Calculated properties

r²SCAN gives boron at the oxygen position in rutile GeO₂ a boron Bader net charge at a total defect charge of +5 of 2.43 e, a boron Bader net charge at a total defect charge of +4 of 2.42 e, a boron Bader net charge at a total defect charge of +3 of 2.01 e, a boron Bader net charge at a total defect charge of +2 of 1.93 e, a boron Bader net charge at a total defect charge of +1 of 1.85 e and a boron Bader net charge at a total defect charge of -1 of -0.38 e.
r²SCAN predicts that a boron interstitial defect in α-AlF₃ has a boron Bader net charge at a total defect charge of +3 of 2.53 e, a boron Bader net charge at a total defect charge of +1 of 1.02 e, a boron Bader net charge at a total defect charge of 0 of 0.13 e and a boron Bader net charge at a total defect charge of -1 of -0.53 e.